Computed values

Task: estimate the r²SCAN+D3(BJ) result for C18H14O2Se2 (P-1).
Answer: lowest Γ-point phonon frequency excluding acoustic modes (imaginary reported as negative) 43.83 1/cm

Q: What does DFT (PBEsol) give for orthorhombic KCNS?
A: The heat of formation is -0.43 eV per atom.
Experimentally, it has a formation enthalpy of -200 kJ/mol.

Task: estimate the optPBE-vdW result for Ag3Cu3Pt (Cmcm) (biaxial ε∥ = -0.5%, (100) plane).
Answer: atomic volume 15.1 Å³ per atom

Q: What does DFT (r2SCAN) give for Rb2SrSn2S4 (C2/m) (+2% biaxial strain parallel to (001), zero out-of-plane strain) (remark: doubtful)?
A: The hole effective mass mh* harmonically averaged over directions is 0.625 m0.